Calculated properties

Q: What does r2SCAN give for cubic NiRhPtSn in F-43m?
A: The orbital-resolved DOS at EF for Ni 3d (eV⁻¹ per Ni atom) is 1.61, the orbital-resolved DOS at EF for Rh 4d (eV⁻¹ per Rh atom) is 0.78, the orbital-resolved DOS at EF for Pt 5d (eV⁻¹ per Pt atom) is 0.36, the orbital-resolved DOS at EF for Sn 5s (eV⁻¹ per Sn atom) is 0.016 and the orbital-resolved DOS at EF for Sn 5p (eV⁻¹ per Sn atom) is 0.25.

Q: What does r2SCAN give for trigonal HfMn8Al3 in P3m1?
A: The orbital-resolved DOS at EF for Hf 5d (eV⁻¹ per Hf atom) is 0.84, the orbital-resolved DOS at EF for Mn 3d (eV⁻¹ per Mn atom) is 0.69 and the orbital-resolved DOS at EF for Al 3p (eV⁻¹ per Al atom) is 0.23.

Task: estimate the r2SCAN result for hexagonal Y2Rh12Ge7 in P-6.
Answer: orbital-resolved DOS at EF for Y 4d (eV⁻¹ per Y atom) 0.26, orbital-resolved DOS at EF for Rh 4d (eV⁻¹ per Rh atom) 0.38, orbital-resolved DOS at EF for Ge 4s (eV⁻¹ per Ge atom) 0.027 and orbital-resolved DOS at EF for Ge 4p (eV⁻¹ per Ge atom) 0.19

Task: estimate the r2SCAN result for tetragonal YW2Si2C in P4/mmm.
Answer: orbital-resolved DOS at EF for Y 4d (eV⁻¹ per Y atom) 0.32, orbital-resolved DOS at EF for W 5d (eV⁻¹ per W atom) 0.62, orbital-resolved DOS at EF for Si 3p (eV⁻¹ per Si atom) 0.16 and orbital-resolved DOS at EF for C 2p (eV⁻¹ per C atom) 0.17

Q: What does r2SCAN give for tetragonal MoPd3Pt4 in I4/mmm?
A: The orbital-resolved DOS at EF for Mo 4d (eV⁻¹ per Mo atom) is 1.55, the orbital-resolved DOS at EF for Pd 4d (eV⁻¹ per Pd atom) is 0.75 and the orbital-resolved DOS at EF for Pt 5d (eV⁻¹ per Pt atom) is 0.61.

Task: estimate the r2SCAN result for tetragonal SrMnRhP2 in I-4m2.
Answer: orbital-resolved DOS at EF for Sr 4d (eV⁻¹ per Sr atom) 0.20, orbital-resolved DOS at EF for Mn 3d (eV⁻¹ per Mn atom) 0.46, orbital-resolved DOS at EF for Rh 4d (eV⁻¹ per Rh atom) 0.55 and orbital-resolved DOS at EF for P 3p (eV⁻¹ per P atom) 0.29

Task: estimate the r2SCAN result for CoPd2 in Immm.
Answer: orbital-resolved DOS at EF for Co 3d (eV⁻¹ per Co atom) 0.87 and orbital-resolved DOS at EF for Pd 4d (eV⁻¹ per Pd atom) 0.32

Task: estimate the r2SCAN result for tetragonal CaZrIr4Si4 in P4/mmm.
Answer: orbital-resolved DOS at EF for Ca 3d (eV⁻¹ per Ca atom) 0.097, orbital-resolved DOS at EF for Zr 4d (eV⁻¹ per Zr atom) 0.71, orbital-resolved DOS at EF for Ir 5d (eV⁻¹ per Ir atom) 0.18 and orbital-resolved DOS at EF for Si 3p (eV⁻¹ per Si atom) 0.082